Simulation summary

DD-r2SCAN run on Si-I, defect pair of a substitutional C impurity and interstitial Cu, net spin 0 μB at charge +1 and 1 μB at charge 0 (remark: one charge is never the lowest (negative U); the pair isn't bound at some charges; such values missed their lab check) finished: lattice relaxation energy in charge state +1, starting from the relaxed structure of charge state 0 = 0.03 eV, Huang–Rhys factor in charge state +1, starting from the geometry of charge state 0 = 1.0, accepting-mode phonon energy ħΩ for charge state +1, along the +1/0 configuration coordinate = 34 meV, lattice relaxation energy in charge state 0, starting from the relaxed structure of charge state +1 = 0.03 eV, Huang–Rhys factor in charge state 0, starting from the geometry of charge state +1 = 0.93, accepting-mode phonon energy ħΩ for charge state 0, along the +1/0 configuration coordinate = 32 meV
r2SCAN run on La2O3 in P-3m1, #164, A-type structure, in tension along [0001], other stresses relaxed finished: shortest La–O bond length at peak stress among bonds present in the unstrained crystal = 2.32 angstrom, longest La-O distance at maximum stress among pairs that are neighbours in the undeformed lattice = 2.88 angstrom
r2SCAN run on amorphous InGaZnO4 of low density (5.53 g/cm³), O atom (bonded to 1 In and 2 Ga at 1.82 to 2.18 Å), defect-free, quenched sample 1 (remark: such values missed their lab check; a learned potential made the glass) finished: C_Q(¹⁷O) = 4.98 MHz, asymmetry parameter η of the electric field gradient tensor = 0.52
r2SCAN+rVV10 run on free-standing (-101) slab of monoclinic (P21/c) ZrO2 with 8 cation layers, with 1 × (O replaced by 2 Cl) on each face per 35 Å² cell (remark: not checked against measurements) finished: interlayer relaxation between cation layers 1 and 2 relative to the bulk (numbered from the surface, averaged over both faces) = -5.1 %, interlayer relaxation between cation layers 2 and 3 relative to the bulk (numbered from the surface, averaged over both faces) = 4.1 %, interlayer relaxation between cation layers 3 and 4 relative to the bulk (numbered from the surface, averaged over both faces) = 0.2 %, interlayer relaxation between cation layers 4 and 5 relative to the bulk (numbered from the surface, averaged over both faces) = 0.5 %
HSE06 (partly with r2SCAN force constants) + T-matrix and Boltzmann transport run on zinc-blende BP in F-43m, #216, Ta replacing B, charge +2, Ta relaxed off the site, no free-carrier scattering, 1e20 defects/cm³ (remark: the same calculation in r2SCAN missed its lab check on dopants that give free carriers; from a small supercell, whose images affect the defect strongly) finished: average inverse relaxation time for phonon-defect scattering at 1.5 THz (force-constant change ΔK only) = 0.12 ns⁻¹, average inverse relaxation time for phonon-defect scattering at 2 THz (force-constant change ΔK only) = 0.37 ns⁻¹, average inverse relaxation time for phonon-defect scattering at 3 THz (force-constant change ΔK only) = 2.0 ns⁻¹, average inverse relaxation time for phonon-defect scattering at 4 THz (force-constant change ΔK only) = 7.2 ns⁻¹, average inverse relaxation time for phonon-defect scattering at 6 THz (force-constant change ΔK only) = 82 ns⁻¹, average inverse relaxation time for phonon-defect scattering at 8 THz (force-constant change ΔK only) = 160 ns⁻¹
r2SCAN on HSE06 geometries run on alpha-Al2O3 in R-3c, C on Al's site next to interstitial O, charge +2, spin 1/2, about C1 symmetry, nucleus: Al with 6 O at 1.79 to 2.10 Å, 1.93 Å from the atom with the most spin (remark: the isotropic part lacks core polarization) finished: isotropic component of the aluminum-27 hyperfine interaction = -13.5 MHz, axial part b of the aluminum-27 hyperfine interaction (A∥ = A_iso + 2b) = 0.83 MHz
ωB97M-V without VV10//ωB97X-D3(BJ) run on gaseous HfF(OH)2, name: fluorodihydroxohafnium finished: dipole moment = 2.79 D
B3LYP-D4/C-PCM with no outer waters run on [Ti(HPO4)(OH)3(H2O)2]- in aqueous media, distorted octahedral, singlet, ligand bound by 1 phosphoryl O, protonated at phosphoryl O; ligand, in any protonation state: phosphate finished: bond length from Ti to the ligand's phosphoryl O = 1.959 Å, min. bond length (Ti-OH) = 1.848 angstrom, largest Ti–O(hydroxido) bond distance = 1.862 angstrom, d_min(Ti–OH2) = 2.229 angstrom, length of the longest titanium–water bond = 2.261 angstrom
PBEsol run on w-Al0.75Sc0.25N:Ga with Ga at 8.33% of cation sites, (0001) film at +3% biaxial strain, one quasi-random Al32Sc12Ga4N48 cell, uniform polarization reversal through the layered hexagonal structure (remark: not checked against measurements) finished: ferroelectric switching energy barrier = 94.1 meV per formula unit, energy of the switched state relative to the initial state, with the dopant sites unchanged = 3.7 meV per formula unit
r2SCAN+rVV10 run on single-atom Li on a suspended graphene sheet with a 4N-substituted divacancy rim, where it lands finished: QB(Li) = 0.88 e, shortest Li-N distance = 1.92 angstrom
PBE0-D3(BJ)//ωB97X-D3(BJ) run on gas-phase dissociative electron attachment e⁻ + SiMe2(NC4H8) → SiMe(NC4H8) + CH3⁻, ligand: pyrrolidino (remark: not checked against measurements) finished: thermodynamic threshold (T = 0 K) = 2.24 eV
rev-vdW-DF2 run on Br atom transfer from adsorbed SiHBr3 to the Si-terminated (112) surface of tetragonal WSi2, leaving SiHBr2* (remark: not checked against measurements) finished: reaction energy for separately adsorbed reactants and products = -1.50 eV
r2SCAN+rVV10 run on freestanding (110)-oriented Hf0.5Zr0.5O2 thin film 8 cation layers thick, cut from the ferroelectric orthorhombic Pca2_1 phase, polar axis c, Hf and Zr in alternate planes, bare (remark: the same calculation in HSE06 missed its lab check; the k-mesh can miss a band edge) finished: bulk-referenced ionization potential (average of the two surfaces) = 6.16 eV
r2SCAN-D4//ωB97X-D3(BJ) run on gas-phase ion-pair formation e⁻ + Si(vinyl)Cl3 → Si(vinyl)Cl2⁺ + Cl⁻ + e⁻ (remark: not checked against measurements) finished: thermodynamic threshold (T = 0 K) = 8.23 eV
rev-vdW-DF2 run on atomic Si adsorbed on Si/Ti-terminated C54-TiSi2(131) (axes a < b < c) finished: shortest bond from adsorbate Si to surface Si = 2.40 angstrom, shortest Si-Ti distance (adsorbate Si, surface Ti) = 2.80 angstrom
r2SCAN run on a-InGaZnO (In:Ga:Zn = 5:1:3), O atom (bonded to 2 In, 1 Ga and 1 Zn at 1.86 to 2.41 Å), defect-free, quenched sample 4 (remark: such values missed their lab check; a learned potential made the glass) finished: C_Q(¹⁷O) = -3.70 MHz, asymmetry parameter η of the electric field gradient tensor = 0.39
rev-vdW-DF2//r2SCAN+rVV10 run on a-Si3N4 slab terminated by NH2 (4.3 nm⁻²) and NH (4.3 nm⁻²), reaction N-H* + Ru(dmpd)2 → N-Ru(dmpd)* + Hdmpd (Ru(dmpd)2 = bis(2,4-dimethylpentadienyl)ruthenium) at a full inhibitor layer of acetic acid (bound by AcOH + NH2* → C2H3O2* + NH3; 4.3 per nm²), 1.16 nm² cell (remark: not checked against measurements; a spectator ligand has slipped on or left its metal; its edge-sharing tetrahedra may be unusually reactive; one patch of a glass that a learned potential made; the slab has a lower form) finished: ΔEr for forming the adsorbed products from the non-interacting reactants = 2.43 eV
unimolecular rate theory on ωB97M-V//PBE0-D3(BJ) run on gaseous Co(EtCp)2, 10 Pa in 100 Pa of N2 (remark: this method missed its lab check on main-group rates; a ground state's spin is unsure) finished: log10 of the upper limit to the total single-step unimolecular decomposition rate in s⁻¹ at 100 °C = -22.7, log10 of the upper limit to the total single-step unimolecular decomposition rate in s⁻¹ at 200 °C = -14.2, log10 of the upper limit to the total single-step unimolecular decomposition rate in s⁻¹ at 300 °C = -8.6, log10 of the upper limit to the total single-step unimolecular decomposition rate in s⁻¹ at 400 °C = -4.6, lower-limit temperature for total one-step unimolecular decomposition at 0.01 s⁻¹ = 490 °C
HSE06 (partly with r2SCAN force constants) + T-matrix and Boltzmann transport run on cassiterite (SnO2), Au replacing Sn, charge +1, no free-carrier scattering, 1e20 defects/cm³ (remark: the same calculation in r2SCAN missed its lab check on dopants that give free carriers) finished: average phonon-defect relaxation rate 1/τ at 1.5 THz, mass mismatch only = 0.45 ns⁻¹, average phonon-defect relaxation rate 1/τ at 2 THz, mass mismatch only = 2.1 ns⁻¹, average phonon-defect relaxation rate 1/τ at 3 THz, mass mismatch only = 29 ns⁻¹, average phonon-defect relaxation rate 1/τ at 4 THz, mass mismatch only = 24 ns⁻¹, average phonon-defect relaxation rate 1/τ at 6 THz, mass mismatch only = 17 ns⁻¹, average phonon-defect relaxation rate 1/τ at 8 THz, mass mismatch only = 13 ns⁻¹
r2SCAN+rVV10 run on anatase TiO2 supercell of 8 formula units with 2 In and 2 Sb substituting for Ti, lowest arrangement found, stress-free, space group P2221 (remark: not checked against measurements) finished: oxygen character of the valence-band-edge states = 0.98, proportion of the conduction band edge derived from titanium states = 0.77, proportion of the conduction band edge derived from oxygen states = 0.10, proportion of the conduction band edge derived from antimony states = 0.07, proportion of the conduction band edge derived from indium states = 0.06
HSE06 + Boltzmann transport with a constant relaxation time run on Al2Ba in Fd-3m, #227, r2SCAN structure (remark: the same calculation in r2SCAN missed its lab check on Hall coefficients for a constant mean free path; the mean Hall coefficient's sign depends on the scattering that is assumed) finished: ordinary Hall coefficient R0 in the weak-field limit at 295 K (negative for electron-like carriers) = -0.163 ×10⁻¹⁰ m³/C
r2SCAN-D4/SMD//B3LYP-D4 run on aqueous cleavage of the Si-F bond of Si(OSiH3)2(OH)-F (a cluster model of fluorinated SiO2) by acid hydrolysis with H3O⁺, 3 further explicit waters, etchant at 1 mol/L, associative path (remark: this method missed its lab check; the change with temperature is unreliable; probably too high, as the hydronium must stay beside the bond) finished: log10 of the pseudo-first-order Eyring rate constant per bond in s⁻¹ at 80 °C and 1 mol/L etchant = -1.5, log10 of the pseudo-first-order Eyring rate constant per bond in s⁻¹ at 160 °C and 1 mol/L etchant = -0.5
r2SCAN+rVV10 run on EtNH2 adsorbed on bare RuAl(110), coverage 1.00 per nm², intact (remark: this method missed its lab check) finished: electronic adsorption energy ΔE_ads, exothermic negative = -1.48 eV
r2SCAN run on B4 ZnO, defect pair of Mg replacing Zn and a missing Zn atom, charge -2 (remark: such values missed their lab check, which had only other elements) finished: initial-state Zn 2p core-level binding-energy shift relative to the perfect crystal, averaged over 4 atoms 2.8 Å from the defect center = -0.98 eV, Zn 2p binding energy shift from the defect-free crystal in the initial-state approximation, for one atom 3.9 Å from the defect centre (lower value of 2 site types at this distance) = -0.93 eV, initial-state Zn 2p core-level binding energy shift relative to the pristine crystal for an atom 3.9 Å from the defect center (higher value of 2 inequivalent site types at that distance) = -0.78 eV, ΔEB(Zn 2p) w.r.t. perfect bulk (initial-state approx., 1 atom, 4.5 Å from defect center) = -0.92 eV, ΔEB(Zn 2p) w.r.t. perfect bulk (initial-state approx., 1 atom, 4.6 Å from defect center) = -0.92 eV
HSE06-D3(BJ) on r2SCAN+rVV10 geometries run on one He atom on free-standing graphene with a six-atom hole (one ring) (remark: r2SCAN+rVV10 missed its lab check on the few such cases measured; partly strain, at r2SCAN+rVV10's lattice constant) finished: energy at the top of the permeation barrier, measured from the gas-phase level = 0.070 eV, energy difference between the permeation transition state and the physisorbed state = 0.090 eV
ωB97M(2)//PBE0-D3(BJ) run on the gas-phase reaction ScCp2(SiH3) → ScCp2 + SiH3 (remark: not checked against measurements) finished: bond dissociation enthalpy (BDE) at 298 K = 252.3 kJ/mol
PBE0-D3(BJ)//ωB97X-D3(BJ) run on gas-phase dissociative ionization e⁻ + Rh(iPr-amd)(CO) → Rh(iPr-amd)⁺ + CO + 2 e⁻, iPr-amd: N,N'-diisopropylacetamidinato (remark: not checked against measurements) finished: thermodynamic threshold (T = 0 K) = 8.48 eV
PBEsol ΔSCF on r2SCAN+rVV10 geometries run on bare W(110) slab, surface W atom (bonded to 10 W, and to O and Cl of the adsorbate; 0.1 Å above the adsorbate-free surface's top heavy atom) beside reacted MoOCl4 (split into Cl2Mo (on W), O (on W) and 2 × Cl (on W)), coverage 0.88 per nm² (remark: its lab check passed, but had no case like this; other products may be lower) finished: tungsten 4f7/2 electron binding energy below the Fermi level after calibration against a single experimental peak = 31.40 eV, W 4f7/2 binding energy shift relative to the substrate peak = 0.01 eV
LAK on r2SCAN geometries run on amorphous In-Ga-Zn oxide (In:Ga:Zn = 2:1:1), O atom (bonded to 3 In and 1 Ga; 2.60 Å from the defect) at an O vacancy holding one H (charge -1; as H on metal; the missing O was bonded to 2 In and 1 Ga; nearest metals In at 1.9 Å, Ga at 2.1 Å, In at 2.3 Å, Zn at 2.7 Å and Zn at 3.2 Å) (remark: such values missed their lab check; a learned potential made the glass; it may ionize in a larger cell; metals trap two of the electrons, and in HSE06 such forms are almost never as stable as charge +1) finished: C_Q(¹⁷O) = -3.60 MHz
HSE06 ΔSCF on r2SCAN+rVV10 geometries run on α-cristobalite SiO2(101) with 4.9 Q³ silanols/nm², C atom (in C7H12HfNO2; bonded to H, 2 C and Hf; one of 5 alike) of the adsorbed product of the step O-Hf(C5H5)(NMe2)2* + H2O2 → O-Hf(C5H5)(NMe2)(OOH)* + HNMe2 (earlier: HfCp(NMe2)3 binds at O-H and loses NMe2 as HNMe2), coverage 0.61 per nm² (remark: its lab check passed, but had no case like this; the product may have lower forms) finished: EB(C 1s) (adsorbate-free surface E_vac = 0, calibrated to one experimental line) = 290.07 eV
ωB97M-V//r2SCAN+rVV10 run on amorphous TiO2 with 4.1×10¹⁴ OH/cm², reaction O-H* + HfCl4 → O-HfCl3* + HCl at a full inhibitor layer of trimethoxy(propyl)silane (bound by Si(nPr)(OMe)3 + H* → SiC5H13O2* + CH4O; 2.0 per nm²), less one molecule per cell,, 1.46 nm² cell (remark: not checked against measurements; an unconfirmed saddle; one patch of a glass that a learned potential made) finished: transition-state energy referenced to the reactants at infinite separation = -1.23 eV, activation barrier from the adsorbed state = 0.77 eV, shift of the transition-state energy by the inhibitor, inhibited less uninhibited surface, each at its best site = 0.21 eV
rev-vdW-DF2 run on Al grown pseudomorphically on Ir(111) (remark: the same calculation in r2SCAN+rVV10 missed its lab check on wetting) finished: energy change per atom on transferring metal from its unstrained bulk to monolayer 1 (negative when it wets) = -1.00 eV, energy per atom to add ML 2, referenced to strain-free bulk metal = -0.21 eV, energy per atom to add ML 3, referenced to strain-free bulk metal = 0.11 eV, first-monolayer wetting energy per unit area relative to the bulk metal (negative = wetting) = -2.47 J m-2, average energy per atom to desorb the whole first monolayer as free atoms = 4.34 eV, E_buried − E_overlayer per film atom, for the first monolayer under the top substrate layer = -0.66 eV